First-principles data

Sc2InN3 (10-10) (space group P-3m1), 11.3 Å film | r2SCAN meta-GGA (remark: doubtful: it includes the strain energy of another functional's geometry) | surface energy 3.02 J m⁻²
InGaNSb (11-20) (space group R3m), 3.9 Å film | DFT-LDA | surface energy 0.40 J m⁻²
Zr3CN (0001) (space group R-3), 21.1 Å film | DFT (PBE) (remark: doubtful: it includes the strain energy of another functional's geometry) | surface energy 2.93 J m⁻²
In2GaAl3P3As3 (space group Cm), (010) surface, 18.2 Å film | r²SCAN+D3(BJ) (remark: doubtful: it includes the strain energy of another functional's geometry) | surface energy 0.96 J m⁻²
C14 Laves phase KAu2 (space group P63/mmc), (10-10) surface, 5.0 Å film | DFT (PBE) | surface energy 0.35 J m⁻²
K (space group Im-3m), (111) surface, 12.1 Å film | DFT (PBEsol) (remark: doubtful: it includes the strain energy of another functional's geometry) | surface energy 0.15 J m⁻²; vs measured: K (bcc, Im-3m): mean surface energy 0.149 J/m²
Ni2In3 (space group P-3m1), (10-10) surface, 11.3 Å film | DFT (PBE) (remark: doubtful: it includes the strain energy of another functional's geometry) | surface energy 1.19 J m⁻²
RhCo (100) (space group Pmmn), 9.1 Å film | SevenNet-0 (machine-learned potential) | surface energy 2.03 J m⁻²
HfZr2N3 (space group Immm), (010) surface, 6.8 Å film | MACE-MPA-0 (machine-learned potential) | surface energy 1.44 J m⁻²
BeTiB (11-20) (space group P-6m2), 8.2 Å film | DFT (PBE) | surface energy 3.32 J m⁻²
scheelite-type ZrGeO4 (001), 5.3 Å film | DFT (PBE) (remark: doubtful: it includes the strain energy of another functional's geometry) | surface energy 0.76 J m⁻²
cubic PdSe2 (001), 9.4 Å film | DFT (PBEsol) | surface energy 0.35 J m⁻²